Ru(0001), with a quarter layer of O in hcp hollows (2×2) versus amorphous HfO2 with 6.7 OH per nm², initial uptake of tetrakis(dimethylamido)hafnium with no inhibitor, precursor at 10 Pa / transition-state theory on r²SCAN+rVV10 (no better than guessing on published processes) (remark: this method missed its lab check on sticking probabilities; first steps on ideal surfaces, not a film's selectivity; one patch of a glass that a learned potential made; this approach missed its lab check on selectivity; uptake on O-covered Ru may be too high) / log10 of the uptake rate on O-covered Ru over that on HfO2 (150 °C) 0.0 / log10 of the uptake rate on O-covered Ru over that on HfO2 (250 °C) 0.0 / log10 of the uptake rate on O-covered Ru over that on HfO2 (350 °C) 0.0